First-principles data

When rhombohedral Sc3WO6 (R-3) is calculated with r2SCAN+U, the heat of formation is -3.32 eV per atom.

When monoclinic In2CrO3 (C2/m) is calculated with r2SCAN+U, the heat of formation is -1.58 eV per atom.

We ran r²SCAN on Cr2GeC MAX phase and found that its heat of formation is -0.04 eV per atom.

When orthorhombic BaTm2O4 (Pnma) is calculated with r²SCAN, the heat of formation is -3.67 eV per atom.

We ran r2SCAN+U+rVV10 on triclinic Fe9(OH)27·5H2O (P1) and found that its heat of formation is -1.23 eV per atom.

When tetragonal SrLa2Al2VO9 (I4/mmm) is calculated with HSE, the heat of formation is -3.23 eV per atom.

We ran r2SCAN+rVV10 on PbBiTe3 (R-3) and found that its heat of formation is -0.12 eV per atom.

We ran r²SCAN on Sr2Mg3O5 (C2/m) and found that its heat of formation is -2.90 eV per atom.

When tetragonal SrCuIn5 (I4mm) (NSP calculation) is calculated with r²SCAN, the heat of formation is -0.25 eV per atom.

When trigonal Mg8Fe2O11 (P-3m1) is calculated with r²SCAN, the heat of formation is -2.63 eV per atom.

We ran r²SCAN on LaNbO (P4/nmm) and found that its heat of formation is -1.61 eV per atom.

We ran r2SCAN+rVV10 on orthorhombic Rb2CuPd2S4 (Fmmm) and found that its heat of formation is -0.78 eV per atom.